First-principles data

rev-vdW-DF2 gives CH2NH* → CH2N* + H* on the Si/Ti-terminated C54-TiSi2(131) surface (lattice parameters a < b < c) (remark: not checked against measurements) a ΔE_rxn (species adsorbed separately) of -0.23 eV.
PBEsol on r2SCAN geometries gives amorphous Al2O3 with one added Ge atom (q = +1, midgap Fermi level, mean over the most stable site in each supercell) (remark: not checked against measurements; a learned potential made the glass) a solution energy referenced to bulk Ge of 2.14 eV and a solution energy referenced to the isolated Ge atom of -2.01 eV.
r2SCAN+rVV10 gives the etch step (*N)2(*NH)SiCl + HCl(g) → (*N)2SiCl2···*NH2 (HCl adding across the Si-N back bond (to *NH)) on β-Si3N4(0001) with 6.0 Cl and 6.0 NH per nm² (1.50 nm² cell) (remark: charges from the smooth valence density) a Bader charge QB (reacting Si, TS) of 2.97 e, a Bader charge QB (reacting N, TS) of -1.82 e, a Bader charge QB (reacting Cl, TS) of -0.71 e and a Bader charge QB (reacting H, TS) of 0.53 e.
r2SCAN+rVV10 predicts that a Pca2_1 Hf0.5Zr0.5O2 (011) slab in vacuum (8 cation layers) (3 OH⁻ attached to the positive polar surface and 3 H⁺ to the negative one per 75 Å², 1×2 in-plane supercell, polar c axis, Hf planes alternating with Zr planes) (remark: not checked against measurements; it may have no barrier to the lower form; only metastable) has a mean bond length of oxygen with 2 cation neighbours on the positively polarised face of 2.01 Å, a mean Bader charge qB of μ_2-O at the surface on the positive side of the polarization of -1.27 e, a mean bond length of oxygen with 3 cation neighbours on the positively polarised face of 2.11 Å, a mean Bader charge qB of μ_3-O at the surface on the positive side of the polarization of -1.29 e, a mean M–(μ_1-OH) distance on the P+ side of 1.95 Å and a mean Bader charge of OH ligands bound to 1 cation on the face at the positive end of the polarization of -0.65 e.